Ba2CuO3 in Immm, no. 71 | HSE | computed VBM–CBM gap: 2.5 eV
Cu2HgS3SeSi in Cm, no. 8 | r²SCAN | κL along the highest-κ direction at 300 K (r2SCAN, BTE): 1.60 W m-1 K-1
SrCoRuO5 in P21/c | time-dependent r2SCAN | TDDFT principal electron energy-loss peak position: 31.9 eV
GaIr2SiSr in P4/nmm, no. 129, (104)-oriented surface | r²SCAN | surface energy per unit area: 1.4 J m-2
N2Ti5 in C2/c, no. 15, (11-1)-oriented surface | r²SCAN | WF: 3.4 eV
C2GaTi3 MAX phase | r²SCAN | shear modulus: 137 GPa | Young modulus: 325 GPa
Ca2InN4Sb in Pmn21, no. 31 | r²SCAN | mean atomic volume: 17 Å^3/atom
BiIn4Te3 in I4/mmm, no. 139 | r2SCAN, with independent particles | k_film(193 nm): 1.77 | refractive index n of the film at 193 nm: 1.21